DFT results

| Crystal | Space group | System | Functional | Remark | Result | experimental value |
|---|---|---|---|---|---|---|
| vanadium disilicide | Cmcm, no. 63 | on the lattice of TiSi2 | HSEsol | - | theoretical band gap 0.0 eV | unstrained VSi2 (P6222): band gap = 0 eV (a metal, no gap) |
| AuRhO2 | P63/mmc | - | LDA | - | volume 12 Å³ per atom | - |
| InPdNb3Hf | P1, no. 1 | - | PET-OMat-S (machine-learned potential) | - | volume 19 Å³ per atom | - |
| Zn2GeSiN4 | I-42m | -2% uniaxial strain along [001] | PBEsol | - | volume 11 Å³ per atom | - |
| W3Te5S | Cm | - | HSE06 | - | theoretical band gap 1.3 eV | - |
| Y3LaBa3O9 | R3, no. 146 | - | r2SCAN | - | mean electronic relative permittivity 3.912; long-wavelength refractive index (mean over directions) 1.978; birefringence (extraordinary less ordinary index) 0.016 | - |
| Ni2ZrZn | P4/mmm, no. 123 | - | HSE06 | - | bulk modulus 137 GPa | - |
| Zn3MgSe3Te | Amm2, no. 38 | +3% biaxial strain in the (001) plane | r2SCAN | - | lattice constant a 4.261 Å; lattice constant b 8.532 Å; lattice constant c 11.27 Å; density 4.742 g/cm³; mean distance to the nearest neighbour 2.504 Å; shortest distance from Mg to its first shell of neighbours 2.586 Å | - |
| NbMg4O5 | I4/m, no. 87 | - | PBEsol | - | volume 10 Å³ per atom | - |
| LaRh2Ge2 | I4/mmm | - | r2SCAN | - | resistivity from phonons at 300 K (in the basal plane) 34.02 μΩ cm; resistivity from phonons at 300 K (along c) 12.95 μΩ cm; electron-phonon coupling constant λ 0.297; electrons' mean free path at 300 K 8.510 nm | - |
| Rb3La3S3Te2Se | Cm | - | HSE06 | - | theoretical smallest direct gap 2.984 eV; hole mass (harmonic mean over directions) 0.682 m_e | - |
| YScInN3 | I4mm | +0.8% biaxial strain in the (001) plane | HSE06 | - | theoretical smallest direct gap 1.779 eV | - |
| Ga5InN4As2 | P1, no. 1 | - | PET-OMat-S (machine-learned potential) | - | volume 16 Å³ per atom | - |
| Zn2MgRb2Se4 | C2/m, no. 12 | - | PBEsol | - | mean electron mass 0.18 electron masses | - |
| In7P3AsSb3 | R3m, no. 160 | - | PET-MAD-S 1.6+D3(BJ) (machine-learned potential) | without LO-TO splitting | top optical phonon 328 cm⁻¹ | - |
| Ga5PAs4 | I-4m2, no. 119 | -0.8% biaxial strain in the (001) plane | r2SCAN | - | energy relative to the unstrained cell 1.170 meV/atom; mean in-plane stress, positive in tension -1.066 GPa | - |